Formula & Space group & Case & Method & Remark & Result & observed \\
\hline
MoW2ZrC4 & C2/m, #12 & - & vdW-DF2 & - & atomic volume 11.8 Å3/atom & - \\
CuTiB & P-3m1, #164 & (0001) in-plane biaxial strain of +1.5% & LDA & doubtful: the average over energy may be far from the value at the Fermi level itself, and can even change the other way & mean density of states in a window of roughly ±0.2 eV centred on E_F 0.446 states/eV per atom & - \\
C10H12Br2CuN4O2 & P-1, #2 & at 1 GPa & rVV10 & - & maximum site-projected spin moment 0.483 μB & - \\
CdAlBr5 & Immm & - & PET-MAD-S 1.6 (machine-learned potential) & - & lowest q = 0 optical phonon frequency ν_opt (minus sign if imaginary) -55.96 cm^-1 & - \\
Sr2TaNbN2O4 & P4cc & at 7.5 GPa & HSE06 & - & calculated lowest direct band-gap energy E_dir 2.562 eV & - \\
GaCu2Mn & Fm-3m, #225 & I4/mmm symmetry prior to optimization & r²SCAN & - & atomic volume 13.0 Å3/atom & - \\
6H-SiC & P63mc, #186 & +1.5% [1-100]/[11-20] shear strain & HSE06 & - & calculated E_g 2.81 eV & unstrained SiC (6H, P63mc): band gap 3.03 eV \\
AlCo4Nb & F-43m, #216 & - & MS-PBEl & - & atomic volume 11.9 Å3/atom & - \\
Pb3H4Br2 & P-3m1, #164 & - & r²SCAN & - & formation energy from the elements -0.07 eV/atom & - \\
Zr2Sr3O7 & I4/mmm, #139 & - & HSE06 & - & formation energy from the elements -3.33 eV/atom & - \\
Ta5Se4 & I4/m, #87 & - & r2SCAN+D3(BJ) & - & atomic volume 18.2 Å3/atom & - \\
Rb2Sb2SSe3 & P1 & - & mTASK & - & average electron effective mass 0.72 m_0 & - \\